Simulation summary

At the DD-r²SCANH with spin-orbit coupling level, alpha-CdSO4 in Pmn21 shows a calculated bandgap of 7.37 eV.
According to r2SCAN, Zr₃Tl₂C₂ in R3̄m has a calculated density of 9.35 g/cm3, a signed distance to the hull of all other phases (positive above) of 69 meV atom⁻¹, a cohesive energy per atom of 5.88 eV per atom and an electronic DOS g(EF) of 0.29 per eV per atom.
At the r²SCAN+rVV10 level, lithium yttrium bromide in C2/m shows a volume of 25.6 Å³/atom.
At the r2SCAN level, KPb2F5 in Imm2 shows a net magnetization of 0.00 μB per atom.
At the an independent-particle absorption spectrum (r²SCAN, shifted to HSE06's gap) level, lithium yttrium tetrafluoride in I4₁/a (gap: HSE06, wavelength: 589, thickness: 500) shows a calculated energy of the absorption threshold above the fundamental gap of 0.02 eV, a refractive index at 589 nm of 1.49 and a Δn at 589 nm of 0.013. As measured, it has a refractive index of 1.477 (single crystal, at 633 nm).
According to our DFT code (PBE, 216 sites) and PyCCE, the diamond NV⁻ colour centre with strain components of (−1.8, −1.8, −1.8)% at a ¹³C concentration of 1.1% has an isotropic ¹³C hyperfine coupling constant A_iso at C1 of 130 MHz, a nuclear memories per centre of 0.376, a Ramsey decay time of 1.42 µs and a T2^Hahn of 0.854 ms.
At the PBE level, CsNi₂Sn₆ in P4/mbm shows a net magnetization of 0.00 μB per atom.
At the r2SCAN level, CaAuCl in R3̄m shows a calculated density of 5.56 g/cm3, a signed distance to the hull of all other phases (positive above) of 136 meV atom⁻¹ and a cohesive energy per atom of 3.88 eV per atom.
According to r²SCAN+rVV10, ThHgSn₄ in P4/mmm has a net magnetization of 0.00 μB per atom.
At the HSE06+D3 level, RbGeON in Pca21 (no spin) shows a calculated lowest direct bandgap of 4.57 eV and a calculated density of 4.98 g/cm3.
According to the study of doping limits (r²SCAN+rVV10, against HSE06's band edges), RbLaS2 in R-3m has a lowest Fermi level attainable by p-type doping, referenced to the VBM of 0.71 eV and an n-type doping limit below the conduction band minimum of -0.28 eV.
At the r²SCAN+rVV10 level, ZrSnGe in P4/nmm shows a calculated density of 7.38 g/cm3, a cohesive energy per atom of 4.94 eV per atom and an electronic DOS g(EF) of 0.568 per eV per atom.
According to our DFT code (PBEsol), Si: the Si(001) surface with 2 O and 4 H added, and 2 Si removed, structure 168d07 has an energy relative to the initial configuration of -0.15 eV.
According to r2SCAN, Ba₂CoNbO₆ in I4/mmm has an E_f of -2.70 eV per atom.
According to HSE06 with charge correction, with the valence edge from PBE+U shifted to HSE06, the Sr–As pair defect (host: Ga₂₀In₁₆N₃₆, thickness: 25 nm) has a trap energy measured from the top of the valence band of 1.142 eV.
At the DFT code (r²SCAN) level, WS₂ doped to 10^20.55 cm⁻³ with niobium and grown at 1100 °C with the anion chemical potential a fraction 1 of the way from the anion-poor to the anion-rich limit (remark: in holes, at the solubility limit) shows a log10 of the maximum achievable doping in cm⁻³ of 20.70.
At the r2SCAN level, Cu₃Ga₄Al in R3̄m shows a compression modulus of 99 GPa.
According to r2SCAN, sodium hexafluorohafnate(IV) in C2/c has a volume of 12.8 Å³/atom.
According to DD-r²SCANH with spin-orbit coupling, ZnAl2O4 spinel in Fd-3m has a DD-r²SCANH direct–fundamental gap difference Eg,dir − Eg of 0.00 eV.
At the VASP (RPBE) level, Pd/Ni/Rh(111), 150 °C shows a d-band centre (εd) of -1.94 eV, a lowest swap energy with the first subsurface layer of 0.54 eV, a M-CO stretch of top-site CO of 388 cm-1 and a surface coverage of adsorbed CO of 0.079 ML.
According to r2SCAN, Ti₃Rh₉Pt₆H₂ in C2 has a net magnetization of 0.00 μB per atom.
At the VASP (PBEsol with hybrid band edges) level, CuI doped to 10^15 cm⁻³ with lithium and grown at 290 °C with the anion chemical potential a fraction 1 of the way from the anion-poor to the anion-rich limit shows a log10 of the free hole concentration p in cm⁻³ of 19.31 and a log10 of the compensating charge density in cm⁻³ of 17.29.
According to PBE, BaAl2 in P6/mmm has a net magnetization of 0.00 μB per atom.
According to r2SCAN, Cs₂Cu₇Te₂Se₄ in Cmm2 has a net magnetization of 0.00 μB per atom.
According to r²SCAN+U, Sr₂CuFeO₆ in Fm3̄m has a calculated density of 5.75 g/cm3, a signed distance to the hull of all other phases (positive above) of 75 meV atom⁻¹ and an electronic DOS g(EF) of 0.36 per eV per atom.
According to our DFT code (LDA), the Si₅Ge₃/GaAs heterostructure with a cation-first interface and −1.2% strain in GaAs (remark: positive if it keeps its carrier in the second material) has a valence-band discontinuity ΔEV of -0.356 eV and a ΔEc of 0.363 eV.
At the RPBE level, the (112) surface of UPt3 in I4/mmm shows a H adsorption energy (RPBE) of -0.31 eV, an energy of adsorption of CO (GGA-RPBE) of -0.94 eV and a H adsorption energy minus CO adsorption energy (RPBE) of 0.63 eV.
At the r2SCAN level, L21 Co₂TiSi shows a calculated density of 6.90 g/cm3, a signed distance to the hull of all other phases (positive above) of -98 meV atom⁻¹, a cohesive energy per atom of 5.39 eV per atom and an electronic DOS g(EF) of 0.20 per eV per atom.
According to r2SCAN, Gd2Ir6C in Fm-3m has a calculated density of 17.75 g/cm3, a signed distance to the hull of all other phases (positive above) of 104 meV atom⁻¹, a cohesive energy per atom of 6.94 eV per atom and an electronic DOS g(EF) of 0.39 per eV per atom.
At the HSE (25% exact exchange in Si, 33% in Ge) defect energies with mass action level, Ge, doped with 10^19.8 cm⁻³ Ga, grown at 900 °C shows a log10 of the free hole concentration p in cm⁻³ of 19.80, a common logarithm of the solubility per cubic centimeter of 20.72 and a supersaturation (μ − μ_sat) of -0.619 eV.
At the the study of adsorption in HSE06 (starting from r²SCAN's structures) level, an AgCuHgI₄(001) slab in I4̄ shows a HSE06 adsorption energy of CO of -0.55 eV.
At the r2SCAN level, Rh₃Ga₃Ge₄ in Im3̄m shows a net magnetization of 0.00 μB per atom.